Calculations on cyclo[CCHCHCHCH] adsorbed on Si-terminated C54-TiSi2(111) precovered with 2.2 Ti(Cp) per nm² (surface cell area 1.82 nm²) with rev-vdW-DF2 yield a net atoms-in-molecules (AIM) charge of the adsorbate of -1.19 e, a change in surface work function after adsorption of 0.15 eV and an ω_max of the adsorbate (harmonic) of 3113 cm-1. With optB86b-vdW, we obtain for a 5-layer stack of BN in Ab Ba Cb Bc Cb stacking (site letters run upward through the stack, cations lowercase and anions uppercase) (remark: not checked against measurements) a VB edge position relative to E_vac on the upper side of -6.004 eV and a CBM energy referenced to the top-surface vacuum level of -1.839 eV. Calculations on B-doped wurtzite Al₀.₆₇Sc₀.₃₃N with B on 16.7% of cation sites ((0001) film, -1% biaxial strain, one Al₂₄Sc₁₆B₈N₄₈ SQS) with r2SCAN+rVV10 yield a mass density of 3.414 g/cm3, an effective polar phonon frequency normal to the c axis of 593 cm-1 and an effective polar phonon frequency (∥ c) of 445 cm-1. With DD-PBE0 on HSE06 geometries, we obtain for Zn substituting for Si (Zn_Si) in sinoite (Si₂N₂O) (charge -1, spin 1/2, about C1 symmetry, nucleus: Si with 1 O at 1.62 Å and 3 N at 1.71 to 1.73 Å, 1.73 Å from the atom with the most spin, the lower in isotropic coupling's size of 2 such) a spin-up minus spin-down electron count in the atom's Voronoi cell of 0.005 electrons. Calculations on Heusler LiIrGa₂ (J ∥ [1-10] on (110), single crystal, Fuchs-Sondheimer-type diffuse surfaces with p = 0) with r2SCAN + a Boltzmann size-effect model (remark: not checked against measurements; its bulk resistivity comes from a calculation that missed its lab check) yield an electrical resistivity as a 5 nm thin film at 295 K of 24.0 μΩ·cm, an electrical resistivity as a 10 nm thin film at 295 K of 20.7 μΩ·cm and an electrical resistivity as a 20 nm thin film at 295 K of 19.0 μΩ·cm. Calculations on the HF-assisted oxidation by H₂O₂ in water of the Ge-Si bond in a GeH₂(SiH₃)-SiH₃ cluster representing SiGe (3 extra explicit H2O, preassociated etchant at 1 mol/L, concerted oxidation) with r2SCAN-D4/SMD//B3LYP-D4 (remark: this method missed its lab check; ωB97M-V's barriers for Ge and SiGe are far above those from measured etch rates) yield an activation free energy at 25 °C (largest rise from the reactants or any earlier minimum) of 86.3 kJ mol⁻¹ and a per-bond log10 TST rate (rate in s⁻¹) for 1 M preassociated etchant at T = 25 °C of -2.3. Calculations on a vacant O site near the interface of (001)-oriented monoclinic HfO₂ on amorphous SiO₂ (0.2 Å from interface 1, on the monoclinic HfO₂ side) with TASK (remark: one site in one model; shallow levels aren't counted; the defect moves or rebonds away from this site) yield a lowest-energy charge state with the Fermi level at the valence-band maximum of monoclinic HfO₂ of 2 e and a lowest-energy charge state with EF at the CBM of monoclinic HfO₂ of -1 e. With rev-vdW-DF2 on r2SCAN+rVV10 geometries, we obtain for V single atom on defective free-standing 1H-WS₂ monolayer with a seven-atom vacancy (1 W + its 6 S neighbours) (remark: the same calculation in r2SCAN+rVV10 missed its lab check; the empty opening is metastable) an E_ads at the most favorable site, referenced to the isolated atom, positive for binding of 6.91 eV and a ΔE_min (ref. adatom on pristine sheet) of -4.70 eV. Calculations on an ordered monolayer of the phosphonic acid C18H39O3P (R-PO(OH)2 → RPO3H* + ½ H2, R = octadecyl) on pristine Cu(111) (packing density 4.55 molecules/nm², 1 per supercell) with BEEF-vdW on rev-vdW-DF2 geometries (remark: this kind of calculation missed its lab check; such changes were mostly too negative) yield a work function shift ΔΦ on coating of -0.84 eV. With LDA, we obtain for Al-substituted rutile TiO₂ (16-f.u. supercell, 2 Al_Ti, 1 oxygen vacancy) (lowest arrangement found, (101) film clamped to the lattice of IrO2, space group Cm, the ideal rutile cell's axes) (remark: not checked against measurements; the rutile cell can't hold a distortion that may lower it; functionals give different space groups; for one orientation of the dopants) an a-axis lattice constant of 4.590 Å, a unit cell parameter b of 4.440 Å, a cell parameter along the c axis of 2.920 Å, a V/f.u. of 29.75 Å^3 and a maximum deviation of the cell angles from 90° of 1.0 °. With HSE06 on r2SCAN geometries, we obtain for an In atom (neighbours O at 2.10, 2.18, 2.19, 2.20, 2.24 and 2.35 Å; nearest metal In at 3.12 Å; 2.69 Å from the defect) at interstitial H (charge 0; as H on metal; nearest metals Zn at 1.8 Å, In at 2.0 Å, In at 2.7 Å, Zn at 2.9 Å and Zn at 3.6 Å) in amorphous In-Ga-Zn-O (In:Ga:Zn = 5:1:3) (remark: a learned potential made the glass; the structure isn't a minimum in HSE06; this form is never the stable one in HSE06) a spin-up minus spin-down s-electron count in the atomic PAW sphere of -0.002 electrons, a l = 1 projected spin population in the atom's PAW augmentation sphere of -0.002 electrons and a d spin density integrated over the atom's PAW sphere of -0.001 electrons. Calculations on the Zn interstitial (Znᵢ) in diamond cubic Si in Fd-3m, No. 227 (neutral, defect concentration 1 × 10²⁰ cm⁻³) with PBEsol (partly with r2SCAN force constants) + T-matrix and Boltzmann transport (remark: the same calculation in r2SCAN missed its lab check; from a small supercell, whose images affect the defect strongly) yield a mean phonon-defect scattering rate at 1 THz (force-constant perturbation only) of 0.042 ns⁻¹, a mean phonon-defect scattering rate at 1.5 THz (force-constant perturbation only) of 0.22 ns⁻¹, a mean phonon-defect scattering rate at 2 THz (force-constant perturbation only) of 0.83 ns⁻¹, a mean phonon-defect scattering rate at 3 THz (force-constant perturbation only) of 31 ns⁻¹, a mean phonon-defect scattering rate at 4 THz (force-constant perturbation only) of 39 ns⁻¹ and a mean phonon-defect scattering rate at 6 THz (force-constant perturbation only) of 29 ns⁻¹.